First-principles data

rhombohedral Ag₄SrP₂ [R-3m] was studied in HISS (remark: doubtful), where its calculated band gap equals 0.2 eV.